Computed values

InGaAl8N4P6 [Cm] by HSE06 → calculated band gap 0.36 eV
MoSn5 [I4/mcm, No. 140], neutral antisite Sn on the Mo sublattice, 24-atom cell by HSE06 → near-Fermi-level density of states (DOS, window half-width ≈ 0.4 eV) 0.364 states/eV per atom
MgV2O4 [I4_1/amd, No. 141], Al atom occupying a vanadium lattice site, 1 in 8 by r²SCAN → lattice constant a 5.884 Å, unit-cell parameter c 8.436 Å, mean dopant–neighbour distance over the 6 closest atoms 1.923 Å
CrRu2Co [P4/mmm], neutral Co vacancy, 32-atom cell, from the pure elements by r²SCAN (remark: doubtful) → formation enthalpy 2.41 eV
InSbTe3 [Pnma, No. 62], 2D sheet, 1 layer by rVV10 → calculated lowest direct bandgap 0.863 eV
YRh2Zn2 (100) surface [P4/mbm, No. 127], 18.0 Å film by r2SCAN+D3(BJ) → surface energy σ 2.24 J/m^2
In3AlP4 [R-3m, No. 166], neutral Al interstitial, 32-atom cell by r²SCAN → maximum host-atom displacement Δr_max 0.439 Å
Pd5Au4Ag2 [P-1], (100) surface, 4.8 Å film by SevenNet-l3i5 (machine-learned potential) → surface energy σ 1.34 J/m^2